[transition-state theory on optB88-vdW//r2SCAN+rVV10] amorphous Si3N4 with 4.3 NH2 and 4.3 NH per nm², reaction N-H* + HfCl4 → N-HfCl3* + HCl at a full inhibitor layer of pivalic acid (bound by tBuCOOH + NH2* → C5H9O2* + NH3; 3.4 per nm²), 1.16 nm² cell, gas at 10 Pa (remark: not checked against measurements; from a constrained structure, not a true saddle; its edge-sharing tetrahedra may be unusually reactive; one patch of a glass that a learned potential made; the slab has a lower form; with estimated vibrations): Arrhenius activation energy at 250 °C, relative to the adsorbed state = 3.68 eV, decadic logarithm of the rate coefficient in s⁻¹ for reaction out of the adsorbed state at 250 °C = -24.7, lg of the reactive collision probability at the surface at 250 °C = -37.4
[transition-state theory on r2SCAN+rVV10] bare Ru(0001), reaction TaCl5 → TaCl4* + Cl* at a full inhibitor layer of aniline (bound by aniline → C6H6N* + ½ H2; 1.9 per nm²), less one molecule per cell,, 1.57 nm² cell, gas at 10 Pa (remark: not checked against measurements; with estimated vibrations): Arrhenius activation energy at 400 °C, relative to the adsorbed state = 0.42 eV, lg(A/s⁻¹) for the forward reaction of the adsorbed reactant, T = 400 °C = 13.2, decadic logarithm of the rate coefficient in s⁻¹ for reaction out of the adsorbed state at 400 °C = 10.1, log10 of the back-reaction rate constant in s⁻¹ at 400 °C = 5.9, base-10 logarithm of the per-site forward rate in s⁻¹ at 400 °C, assuming no reverse reaction = 4.0
[transition-state theory on rev-vdW-DF2//r2SCAN+rVV10] amorphous SiO2 with 4.1 OH/nm², reaction O-H* + MoCl5 → O-MoCl4* + HCl at a full inhibitor layer of trimethoxy(phenyl)silane (bound by SiPh(OMe)3 + H* → SiC8H11O2* + CH4O; 2.1 per nm²), 1.45 nm² cell, gas at 10 Pa (remark: not checked against measurements; an unconfirmed saddle; one patch of a glass that a learned potential made; the slab has a lower form; with estimated vibrations): Arrhenius activation energy at 400 °C, relative to the adsorbed state = 0.83 eV, decadic logarithm of the rate coefficient in s⁻¹ for reaction out of the adsorbed state at 400 °C = 5.5, lg of the reactive collision probability at the surface at 400 °C = -7.8
[transition-state theory on HSE06-D3(BJ)//r2SCAN+rVV10] wurtzite CoO(0001) with 5.7 bridging OH per nm² (a model of native cobalt oxide), reaction MoOF4 → MoOF3* + F*, 1.40 nm² cell, gas at 10 Pa (remark: r2SCAN+rVV10 missed its lab check on sticking probabilities; a higher saddle may lie on the way; includes a rearrangement of the surface; other bonds change too): Arrhenius activation energy at 250 °C, relative to the adsorbed state = 0.75 eV, decadic logarithm of the rate coefficient in s⁻¹ for reaction out of the adsorbed state at 250 °C = 5.8, base-10 logarithm of the per-site forward rate in s⁻¹ at 250 °C, assuming no reverse reaction = 4.2